Within HSE06 on r2SCAN geometries, a Ga atom (bonded to 4 O; 3.52 Å from the defect) at an O vacancy holding two H (charge +2; as one H on metal and a hydroxyl; the missing O was bonded to 3 In and 1 Zn; nearest metals In at 1.8 Å, Zn at 2.0 Å, In at 2.4 Å, In at 2.6 Å and Ga at 3.5 Å) in a-InGaZnO$_4$ (remark: such values missed their lab check; a learned potential made the glass; includes a lasting rearrangement of the glass) is found to have a ⁷¹Ga QCC (C_Q) of -11.1 MHz. The reaction O-H* + Hf(NMe2)4 → O-Hf(NMe2)3* + HNMe2 (Hf(NMe2)4 = tetrakis(dimethylamido)hafnium) at a full inhibitor layer of chlorotrimethylsilane (bound by SiMe3Cl + H* → SiC3H9* + HCl; 2.5 per nm²), less one molecule per cell, on amorphous HfO2 with 6.7 OH per nm² (1.19 nm² cell) was studied in r2SCAN+rVV10 (remark: not checked against measurements; one patch of a glass that a learned potential made), where its final-state energy with products adsorbed, relative to reactants at infinite separation equals -1.73 eV and its net reaction energy with reactants and products at infinite separation equals -1.46 eV. The copper interstitial neighboring boron substituting for silicon in quartz (silica) [P3$_2$21, trigonal] (global-minimum configuration found for each charge state) was studied in DD-r2SCAN (remark: not checked against measurements), where its (0/1+) defect level above the top of the valence band equals 4.85 eV, its shift per unit pressure of the (+1/0) defect level measured from the valence band edge, E$_T$ − E$_V$ equals 31 meV/GPa and its pressure coefficient of the depth of the (+1/0) charge transition level below the conduction band edge equals 98 meV/GPa. The reaction AlMe2(OiPr) → C5H12AlO* + H* (by C-H scission; AlMe2(OiPr) = isopropoxodimethylaluminium) at a full inhibitor layer of butanethiol (bound by BuSH → C4H9S* + ½ H2; 6.1 per nm²) on bare Cu(111) surface (supercell area 1.48 nm², p$_{gas}$ = 10 Pa) was studied in transition-state theory on r2SCAN+rVV10 (remark: not checked against measurements; a surface atom is drawn up, over an unknown barrier; from a constrained structure, not a true saddle; with estimated vibrations), where its Arrhenius activation energy at 250 °C, relative to the adsorbed state equals 2.98 eV, its log10 of the frequency factor for reaction of the adsorbed molecule in s⁻¹ at 250 °C equals 12.1, its log10 k$_{fwd}$ (k$_{fwd}$ in s⁻¹, adsorbed reactant) at 250 °C equals -16.6 and its base-10 logarithm of the reactive sticking coefficient, 250 °C equals -31.7. SiH decomposition (SiH* → H* + Si*) over F-modified Mo(110) with 10.7 F adatoms per nm² (slab cell with a surface area of 1.12 nm²) was studied in rev-vdW-DF2 (remark: not checked against measurements; the layer rearranges into a higher form than its reference, and a lower one may exist; the layer has a lower arrangement that the search missed), where its ΔE$_{rxn}$ (species adsorbed separately) equals -0.17 eV. Within r²SCAN, a phosphorus-on-indium antisite in ZB indium phosphide (global-minimum configuration found for each charge state) is found to have a relaxation volume ΔV$_{rel}$ of the 0 charge state of -11.4 Å^3, a dE_f/dε for biaxial strain in the (001) plane, tension positive, q = 0 of 44 meV/%, a strain sensitivity of the defect formation energy under [110] uniaxial tensile stress, signed minimum over orientations (q = 0) of -9 meV/% and a rate of change of the formation energy with uniaxial-stress tensile strain along [110], q = 0, highest value over orientations of 53 meV/%. monomeric trimethylaluminum on bare GaAs(110) (coverage 0.74 × 10¹⁴ cm⁻², molecular state) was studied in RPBE-D3//r2SCAN+rVV10 (remark: the same calculation in r2SCAN+rVV10 missed its lab check), where its E$_{ads}$ (vs. ½ Al2Me6) equals -0.53 eV. the decomposition of chemisorbed or physisorbed Ti(NH$_2$)F$_3$ to surface-bound Ti(NH)F$_3$ and H on N/Ti-terminated TiN(100) was studied in r2SCAN+rVV10//rev-vdW-DF2 (remark: the same calculation in rev-vdW-DF2 missed its lab check), where its E$_{TS}$ − E$_{IS}$, with the adsorbed reactant as initial state equals 1.41 eV.